{"compound": "VMo3Ge5Si3", "space_group": "Pm, monoclinic", "system": "neutral silicon vacancy defect (Va_Si) (next to 2 Ge, 2 Mo and 2 V), 24-atom cell", "method": "r2SCAN meta-GGA", "mean outward shift of the defect site's first shell of neighbours [Å]": 0.038, "largest shift of a host atom [Å]": 0.131}
{"compound": "Mg2Zn4SeTe5", "space_group": "P3m1, trigonal", "system": "neutral antisite zinc on the magnesium sublattice (ZnMg) (site 1 of 2), 36-atom cell", "method": "r2SCAN meta-GGA", "mean outward shift of the defect site's first shell of neighbours [Å]": -0.106, "largest shift of a host atom [Å]": 0.172}
{"compound": "Ta2CuAl5", "space_group": "P4/mmm, tetragonal", "system": "neutral tantalum vacancy defect (VTa) (next to 12 Al), 32-atom cell", "method": "r2SCAN meta-GGA", "mean outward shift of the defect site's first shell of neighbours [Å]": 0.042, "largest shift of a host atom [Å]": 0.497}
{"compound": "Hf6MoAl", "space_group": "C2/m, monoclinic", "system": "neutral antisite hafnium on the aluminum sublattice (HfAl), 32-atom cell", "method": "r2SCAN meta-GGA", "mean outward shift of the defect site's first shell of neighbours [Å]": 0.033, "largest shift of a host atom [Å]": 0.061}
{"compound": "MgCd4HgS6", "space_group": "Cm", "system": "neutral S vacancy (site 6 of 6), 36-atom cell", "method": "HSE06 hybrid DFT", "mean outward shift of the defect site's first shell of neighbours [Å]": -0.278, "largest shift of a host atom [Å]": 0.555}
{"compound": "WRh5", "space_group": "P-62m, hexagonal", "system": "neutral rhodium vacancy defect (VRh) (next to 9 Rh and 3 W), 36-atom cell", "method": "r2SCAN meta-GGA", "mean outward shift of the defect site's first shell of neighbours [Å]": -0.038, "largest shift of a host atom [Å]": 0.078}
{"compound": "GaAl4P4As", "space_group": "I-4, tetragonal", "system": "neutral gallium vacancy defect (VGa), 40-atom cell", "method": "HSE06 hybrid DFT", "mean outward shift of the defect site's first shell of neighbours [Å]": 0.018, "largest shift of a host atom [Å]": 0.037}
{"compound": "Hf4SSe3Te4", "space_group": "Pm, monoclinic", "system": "neutral antisite selenium on the tellurium sublattice (SeTe) (site 2 of 4), 24-atom cell", "method": "r²SCAN+D3(BJ)", "mean outward shift of the defect site's first shell of neighbours [Å]": -0.045, "largest shift of a host atom [Å]": 0.060}
{"compound": "Pd2Ni3GeSi3", "space_group": "Amm2, orthorhombic", "system": "neutral antisite silicon on the palladium sublattice (SiPd), 36-atom cell", "method": "r2SCAN meta-GGA", "mean outward shift of the defect site's first shell of neighbours [Å]": -0.047, "largest shift of a host atom [Å]": 0.704}
{"compound": "MgCdZn4S6", "space_group": "R3, rhombohedral", "system": "neutral sulfur vacancy defect (VS) (next to 1 Cd, 1 Mg and 2 Zn), 48-atom cell", "method": "r2SCAN meta-GGA", "mean outward shift of the defect site's first shell of neighbours [Å]": -0.229, "largest shift of a host atom [Å]": 0.788}
{"compound": "CdZn2O3", "space_group": "P21, monoclinic", "system": "neutral zinc vacancy defect (VZn) (site 1 of 2), 24-atom cell", "method": "r2SCAN meta-GGA", "mean outward shift of the defect site's first shell of neighbours [Å]": 0.178, "largest shift of a host atom [Å]": 0.208}
{"compound": "Ge3Si4C3", "space_group": "Cm, monoclinic", "system": "neutral carbon vacancy defect (VC) (site 1 of 3), 30-atom cell", "method": "r2SCAN meta-GGA", "mean outward shift of the defect site's first shell of neighbours [Å]": -0.117, "largest shift of a host atom [Å]": 0.318}
{"compound": "CsBeBr3", "space_group": "C2/m, monoclinic", "system": "neutral beryllium vacancy defect (VBe), 40-atom cell", "method": "r2SCAN meta-GGA", "mean outward shift of the defect site's first shell of neighbours [Å]": -0.087, "largest shift of a host atom [Å]": 0.678}
{"compound": "ScGe2", "space_group": "C2/c, monoclinic", "system": "neutral scandium vacancy defect (VSc), 48-atom cell", "method": "r2SCAN meta-GGA", "mean outward shift of the defect site's first shell of neighbours [Å]": -0.091, "largest shift of a host atom [Å]": 0.148}
{"compound": "NiCu", "space_group": "P63/mmc", "system": "neutral Cu-on-Ni antisite, 36-atom cell", "method": "r2SCAN meta-GGA", "mean outward shift of the defect site's first shell of neighbours [Å]": 0.011, "largest shift of a host atom [Å]": 0.015}
{"compound": "In5Ga2As7", "space_group": "I-4m2", "system": "neutral As vacancy (site 2 of 4), 28-atom cell", "method": "r2SCAN meta-GGA", "mean outward shift of the defect site's first shell of neighbours [Å]": -0.140, "largest shift of a host atom [Å]": 0.729}
{"compound": "SnGe6STe6", "space_group": "Cm, monoclinic", "system": "neutral germanium vacancy defect (VGe) (site 5 of 6), 42-atom cell", "method": "r2SCAN meta-GGA", "mean outward shift of the defect site's first shell of neighbours [Å]": 0.022, "largest shift of a host atom [Å]": 0.415}
{"compound": "ordered ZnS0.125Te0.875", "space_group": "R3m, rhombohedral", "system": "neutral zinc vacancy defect (VZn) (site 5 of 8), 48-atom cell", "method": "r2SCAN meta-GGA", "mean outward shift of the defect site's first shell of neighbours [Å]": -0.162, "largest shift of a host atom [Å]": 0.167}
{"compound": "ScCo2NiC", "space_group": "P4/mmm", "system": "neutral Ni vacancy, 30-atom cell", "method": "r2SCAN meta-GGA", "mean outward shift of the defect site's first shell of neighbours [Å]": -0.533, "largest shift of a host atom [Å]": 0.534}
{"compound": "Zr3V2C5", "space_group": "C2/m, monoclinic", "system": "neutral zirconium vacancy defect (Va_Zr) (site 2 of 2), 30-atom cell", "method": "r2SCAN meta-GGA", "mean outward shift of the defect site's first shell of neighbours [Å]": 0.121, "largest shift of a host atom [Å]": 0.202}
{"compound": "RbScIn2Cl6", "space_group": "R3", "system": "neutral Sc-on-In antisite (site 2 of 2), 40-atom cell", "method": "GGA-PBEsol", "mean outward shift of the defect site's first shell of neighbours [Å]": -0.524, "largest shift of a host atom [Å]": 1.413}
{"compound": "Ta2NbMoSe8", "space_group": "Imm2, orthorhombic", "system": "neutral selenium vacancy defect (VSe) (site 4 of 4), 24-atom cell", "method": "r²SCAN+rVV10", "mean outward shift of the defect site's first shell of neighbours [Å]": -0.118, "largest shift of a host atom [Å]": 0.142}
{"compound": "TaMo2", "space_group": "P-3m1, trigonal", "system": "neutral tantalum vacancy defect (VTa), 36-atom cell", "method": "r2SCAN meta-GGA", "mean outward shift of the defect site's first shell of neighbours [Å]": -0.048, "largest shift of a host atom [Å]": 0.063}
{"compound": "Ga2Al5P5As2", "space_group": "Cm, monoclinic", "system": "neutral aluminum vacancy defect (VAl) (site 5 of 5), 28-atom cell", "method": "GGA-PBEsol", "mean outward shift of the defect site's first shell of neighbours [Å]": -0.168, "largest shift of a host atom [Å]": 0.359}